formula	symmetry	case	theory	remark	surface energy [J m⁻²]
K6LiCoTa4O12F6	P-3m1	(0001) slab, ISPIN = 1	r2SCAN+rVV10	may be polar	0.9